First-principles data

[HSE06 hybrid DFT] NaCuFeTeSe (P3m1): largest local spin magnetic moment μ_spin = 3.373 μ_B
[DFT (PBEsol)] Co2Pt (P-3m1) (remark: doubtful): magnetocrystalline anisotropy energy (MAE, easy axis positive) = 0.001 meV/atom, magnetocrystalline anisotropy constant K (K > 0 for an easy axis) = 0.016 MJ/m³
[WC] RuFe2ZnC (P4/mmm): density of states within about 0.2 eV of the Fermi energy = 0.617 states/eV per atom, spin polarization near the Fermi level = -59.71 %, largest local spin magnetic moment μ_spin = 1.762 μ_B
[DFT (PBEsol)] Bi2GeO5 (Cmc21), -1.5% biaxial strain in the (001) plane: strain-induced change in total energy = 4.142 meV/atom, direction-averaged in-plane stress σ_ip (positive for tension) = -2.936 GPa